Simulation summary

At the r2SCAN+rVV10 level, interstitial Si in zinc-blende GaSb in F-43m (remark: the spin is unsure; a lower state may be missing) shows an unpaired-electron count n_unp at a net charge of +2 of 0.0, an unpaired-electron count n_unp at a net charge of +1 of 1, an unpaired-electron count n_unp at a net charge of 0 of 0.0, an unpaired-electron count n_unp at a net charge of -1 of 1, an on-site magnetic moment of Si in the +1 charge state, integrated over the PAW sphere of 0.16 μ_B and an on-site magnetic moment of Si in the -1 charge state, integrated over the PAW sphere of 0.08 μ_B.